## Rh2ZnIn (P4/mmm)
BEEF-vdW results
remark: without LO-TO splitting
highest optical phonon frequency at Γ: 200 cm⁻¹